Task: estimate the B1WC result for a neutral Zr vacancy in CsCuZrSe3 (space group Cmcm) (36-atom cell) (remark: doubtful).
Answer: cell spin magnetic moment 0.000 μB

Q: What does DFT-PBEsol give for substitutional iodine on the tellurium site (ITe) in tetragonal ZrOTe (space group P4/nmm) (site fraction 1/8) (remark: doubtful)?
A: The cell spin magnetic moment is 0.000 μB and the maximum local spin moment is 0.000 μB.

Q: What does rVV10 give for substitutional germanium on the phosphorus site (GeP) (site 1 of 4) in orthorhombic SiP2 (space group Pnma) (site fraction 1/32)?
A: The cell spin magnetic moment is 1 μB and the maximum local spin moment is 0.194 μB.

Q: What does rVV10 give for a neutral antimony-on-gallium antisite defect (SbGa) (next to 2 As and 2 Sb) in orthorhombic In2Ga2As3Sb (space group Pmm2) (32 atoms/cell) (remark: doubtful)?
A: The cell spin magnetic moment is 0.498 μB and the maximum local spin moment is 0.066 μB.

Q: What does DFT (LDA) give for Ga substituting for Cd (site 2 of 2) in Cd2Zn3Te5 (space group Cm) (1 in 6) (remark: doubtful: the moment doesn't fit the electron count, so bands are partly filled on this k-mesh)?
A: The cell spin magnetic moment is 0.616 μB and the maximum local spin moment is 0.159 μB.

Q: What does DFT-r2SCAN give for a neutral vacancy on the gallium sublattice (VGa) (site 5 of 5) in monoclinic Ga5AlN6 (space group Pm) (24 atoms/cell)?
A: The cell spin magnetic moment is 3 μB and the maximum local spin moment is 0.630 μB.

Q: What does BEEF-vdW give for a substitutional sodium dopant (NaSi) (site 2 of 3) in open-framework Si (Si24) (space group Cmcm) (site fraction 1/36)?
A: The cell spin magnetic moment is 1 μB and the maximum local spin moment is 0.178 μB.

Q: What does HSEsol give for a neutral vacancy on the arsenic sublattice (VAs) (site 3 of 5) in monoclinic Ga2Al6As5Sb3 (space group Cm) (32 atoms/cell) (remark: doubtful)?
A: The cell spin magnetic moment is 0.000 μB and the maximum local spin moment is 0.000 μB.